Within r2SCAN+rVV10, P4/nmm SnO(001) on I-42d CuAlTe2(001) is found to have an interface separation energy of 0.14 J m⁻², a minimum distance across the interface d_min of 3.89 Å and an interfacial dipole of -0.53 eV. TiSi on AlGaN2(10-10) was studied in r²SCAN, where its interface energy E_int equals 0.76 J m⁻². Nb(110) on YF3(001) was studied in r2SCAN+rVV10, where its interfacial distance equals 2.17 Å. F-43m GaSb(111)A on R3m MoS2(0001) was studied in r2SCAN+rVV10 with HSE06 band edges, where its Ev(GaSb) - Ev(MoS2) equals 1.03 eV and its Ec(GaSb) - Ec(MoS2) equals 0.24 eV. the junction between SrHfxTi1−xO3 (x = 0.5) and BaxCa1−xTiO3 (x = 0.5), coherently strained to (001)-oriented Ba0.5Ca0.5TiO3 was studied in a dielectric-dependent hybrid+SOC (remark: this method failed a lab check: barrier for electrons), where its Ec(Ba0.5Ca0.5TiO3) - Ec(SrHf0.5Ti0.5O3) equals -0.903 eV. CdP2(100) with a MnIr(110) overlayer was studied in r2SCAN+rVV10 (remark: this method failed a lab check: work of separation), where its interface separation energy equals 2.57 J m⁻². Within r2SCAN+rVV10, P21/c Pd7Se2(100) on P63/mmc WS2(0001) is found to have a minimum distance across the interface d_min of 2.33 Å and an interfacial dipole of 0.35 eV. the junction between Si1−xGex (x = 0.90625) and Hg0.5Zn0.5S0.75Se0.25, coherently strained to (110)-oriented Ge was studied in HSE06+SOC (remark: this method failed a lab check: barrier for electrons), where its Ec(Hg0.5Zn0.5S0.75Se0.25) - Ec(Si0.09375Ge0.90625) equals -0.683 eV.